Computed values

* Fr2BeTe2 (Ibam): r²SCAN+rVV10 a-axis electron effective mass 0.21 m_e, electron effective mass m_e* along the b direction 0.22 m_e, electron effective mass along [001] 0.27 m_e
* Am(SO₄)(OH) (No. 14): r²SCAN NN H–O separation 0.97 Å, NN S–O separation 1.46 Å, NN Am–O separation 2.38 Å
* ZrTiAg (No. 129): r²SCAN minimum Ti–Ti interatomic distance 2.78 Å, minimum Ag–Ag interatomic distance 2.88 Å, NN Zr–Ag separation 2.94 Å
* C₁₅H₁₅F₃N₄O₂ (No. 2): r²SCAN+rVV10 number of electrons in occupied 2p states per N atom 3.5, DOS-weighted average of E − E_VBM over occupied N 2p states -6.86 eV, number of electrons in occupied 2p states per F atom 5.1, DOS-weighted average of E − E_VBM over occupied F 2p states -7.28 eV